Simulation summary

Calculations on germanium replacing aluminum (Ge_{Al}) (next to 8 Al and 4 V) in V-Al compound VAl2 [Fddd] (1 in 32) with hybrid DFT (HSE06) yield a density of states within about 0.4 eV of the Fermi level of 0.304 states/eV per atom. Calculations on Sn substituting for Ti (site 3 of 3) in Ti5Ga2N3 [R-3m] (20% Sn) with hybrid DFT (HSE06) yield a density of states within about 0.4 eV of the Fermi level of 0.293 states/eV per atom. With DFT (r2SCAN), we obtain for molybdenum replacing tungsten (MoW) (next to 8 Al and 4 Co) in W-Co-Cu-Al compound W4CoCuAl10 [P4/mmm] (6.25% Mo) a density of states within about 0.4 eV of the Fermi level of 0.244 states/eV per atom, a spin polarisation near the Fermi level of -45.31 %, a net spin moment of the cell of 7.735 μB and a largest spin moment on one atom of 1.736 μB. With WC, we obtain for arsenic replacing germanium (AsGe) in Ge1 S2 Si1 Y4 [I-4m2] (1 in 4) a density of states within about 0.4 eV of the Fermi level of 0.208 states/eV per atom. With DFT (r2SCAN), we obtain for a neutral titanium-site vacancy (VTi) (site 3 of 4) in Ge1 Sb7 Ti4 [Pm] (24-atom cell) a density of states within about 0.4 eV of the Fermi level of 0.473 states/eV per atom. With r²SCAN+D3(BJ), we obtain for a neutral Pt interstitial in 1T-PtSe2 [P-3m1] (27-atom cell) a density of states within about 0.4 eV of the Fermi level of 0.316 states/eV per atom. With DFT-PBEsol, we obtain for neutral gold on the ytterbium site (AuYb) (4-fold site) in Yb-Au compound Yb5Au3 [I4/mcm] (32-atom cell) (remark: doubtful) a density of states within about 0.4 eV of the Fermi level of 6.306 states/eV per atom. With r²SCAN+SOC, we obtain for gold replacing zinc (AuZn) in Cu-Zn compound Cu7Zn [Fm-3m] (1 in 4) a density of states within about 0.4 eV of the Fermi level of 0.279 states/eV per atom. Calculations on gallium replacing hafnium (GaHf) in hafnium silicide Hf2Si [I4/mcm] (1 in 16) with hybrid DFT (HSE06) yield a density of states within about 0.4 eV of the Fermi level of 0.363 states/eV per atom. Calculations on Ge1 Pt10 Si4 [C2/m] with hybrid DFT (HSE06) yield a density of states within about 0.4 eV of the Fermi level of 0.201 states/eV per atom. Calculations on silver replacing titanium (AgTi) in Ti-Mo-Mn compound TiMoMn4 [F-43m] (1 in 4) with DFT (r2SCAN) yield a density of states within about 0.4 eV of the Fermi level of 1.232 states/eV per atom. With DFT (r2SCAN), we obtain for the Fe-Co-Pd compound FeCo2Pd2 [Cm] a density of states within about 0.4 eV of the Fermi level of 0.813 states/eV per atom, a spin polarisation near the Fermi level of -65.48 % and a largest spin moment on one atom of 3.068 μB. Calculations on Pt4PdAu [P4/mmm] with BEEF-vdW yield a density of states within about 0.4 eV of the Fermi level of 1.403 states/eV per atom. With DFT-PBEsol, we obtain for a neutral lanthanum-site vacancy (VLa) (14-fold site) in Mg-La-Zn compound Mg3La4Zn [P4/mmm] (32-atom cell) a density of states within about 0.4 eV of the Fermi level of 1.049 states/eV per atom. With optB86b-vdW, we obtain for YNi4Sb2 [P42/mnm] a density of states within about 0.4 eV of the Fermi level of 0.790 states/eV per atom. With TM, we obtain for a neutral O interstitial in HfZr2C2N [P3m1] (24-atom cell) a density of states within about 0.4 eV of the Fermi level of 0.158 states/eV per atom.